Calculated properties

HSE predicts that N at an interstitial site next to Ti incorporated on the Hf sublattice in monoclinic HfO2 (charge 0, spin 1/2, about C1 symmetry) (remark: this charge is never the stable one) has a total net spin on hafnium atoms of 0.02 electrons, a total net spin on nitrogen atoms of 0.56 electrons, a total net spin on oxygen atoms of 0.46 electrons and a total net spin on titanium atoms of -0.04 electrons.